1. monoclinic Ag2CuC3N3S3 [Cm]: PBEsol relative permittivity εr (electronic contribution, averaged over directions) 4.196, n_avg (long-wavelength limit, mean over directions) 2.048